Simulation summary

## wurtzite manganese(II) oxide in P63mc, at 300 K
r²SCAN+U results
median heat-carrier MFP: 40 nm
median phonon group velocity (heat-carrying modes): 2.5 km/s
median relaxation time τ of the heat carriers: 13 ps

## sodium hydrogen cyanamide (NaCN2H) in Pbcm
DFT-r2SCAN results
phonon cut-off frequency ν_max: 3468 cm^-1
highest long-wavelength LO phonon frequency ωLO: 3467 cm^-1
centroid of the phonon DOS: 735 cm^-1
first-moment Debye temperature: 1411 K
largest phonon band gap: 1213 cm^-1
energy of zero-point lattice vibrations: 136.8 meV atom⁻¹

## In2Ti2O7 in C2/m, n-type carriers
HSE06 + SOC results
thermoelectric power at 900 K and a carrier density of 1e+18 cm⁻³: -740 μV K⁻¹
thermoelectric power at 900 K and a carrier density of 1e+19 cm⁻³: -542 μV K⁻¹
thermoelectric power at 900 K and a carrier density of 1e+20 cm⁻³: -348 μV K⁻¹
thermoelectric power at 900 K and a carrier density of 1e+21 cm⁻³: -173 μV K⁻¹

## InAlSb2 in R3m
r²SCAN + SOC results
remark: The undoped crystal's own electrons and holes change the coefficient by 10 μV/K or more up to 10¹⁸ per cm³ at 900 K, and the second set's often at heavier doping and lower temperature too. Those values hang on the gap, and on giving electrons and holes the same relaxation time. r2SCAN usually makes a gap too narrow. HSE06 gives these bands a gap of 0.91 eV
intrinsic Seebeck coefficient along the a axis at 600 K: -152 μV K⁻¹
intrinsic Seebeck coefficient along the a axis at 900 K: -148 μV K⁻¹
intrinsic Seebeck coefficient along the c axis at 600 K: -531 μV K⁻¹
intrinsic Seebeck coefficient along the c axis at 900 K: -344 μV K⁻¹

## SrAlSiH in P3m1
DFT-r2SCAN results
average on-site IFC (Sr): 73 N/m
average on-site IFC (Al): 157 N/m
average on-site IFC (Si): 135 N/m
average on-site IFC (H): 63 N/m

## BaFeCr2O8 in C2/m
r²SCAN+U results
remark: without LO-TO splitting
highest optical phonon frequency at Γ: 965 cm^-1

## Y4MgMn3O12 in P-1
r²SCAN+U results
remark: without LO-TO splitting
highest optical phonon frequency at Γ: 636 cm^-1

## Ba2Ca2Sb2O in I4/mmm
r²SCAN+rVV10 results
cV(298 K): 0.271 J/g·K

## keatite (silica) in P43212
DFT-r2SCAN results
centre of the most intense infrared absorption band: 1102 cm^-1
integrated IR intensity (strongest peak): 744 km/mol
total integrated IR intensity: 2533 km/mol
ωLO,max: 1285 cm^-1

## Ge4SeS3 in P-1
DFT-r2SCAN results
rms displacement of S along one axis at 0 K: 5.5 pm
rms displacement of S along one axis at 300 K: 11.5 pm
rms displacement of Ge along one axis at 0 K: 4.8 pm
rms displacement of Ge along one axis at 300 K: 12.0 pm
rms displacement of Se along one axis at 0 K: 4.5 pm
rms displacement of Se along one axis at 300 K: 11.1 pm

## SrRhTeO6 in P312
DFT-r2SCAN results
average on-site IFC (Sr): 96 N/m
average on-site IFC (Rh): 587 N/m
average on-site IFC (Te): 658 N/m
average on-site IFC (O): 227 N/m

## SrAuScSe3 in P21/m
r²SCAN + SOC results
remark: The undoped crystal's own electrons and holes change the coefficient by 10 μV/K or more up to 10¹⁹ per cm³ at 300 K, up to 10²⁰ at 600 K and up to 10²⁰ at 900 K, and the second set's often at heavier doping and lower temperature too. Those values, of which some even have their sign reversed, hang on the gap, and on giving electrons and holes the same relaxation time. r2SCAN usually makes a gap too narrow. HSE06 gives these bands a gap of 0.50 eV
intrinsic electrical conductivity in the most conductive direction divided by the relaxation time at 300 K: 1.5 ×10¹⁸ per Ω m s
intrinsic electrical conductivity in the most conductive direction divided by the relaxation time at 600 K: 4.6 ×10¹⁸ per Ω m s
intrinsic electrical conductivity in the most conductive direction divided by the relaxation time at 900 K: 8.4 ×10¹⁸ per Ω m s
undoped electrical conductivity over relaxation time along the second principal axis at 300 K: 0.41 ×10¹⁸ per Ω m s
undoped electrical conductivity over relaxation time along the second principal axis at 600 K: 2.2 ×10¹⁸ per Ω m s
undoped electrical conductivity over relaxation time along the second principal axis at 900 K: 4.9 ×10¹⁸ per Ω m s